Computed values

Within DFT (PBEsol), monoclinic NiCoB₂ in P2₁/m is found to have a mean Ni-site bond distance (CN = 7) of 2.138 Å.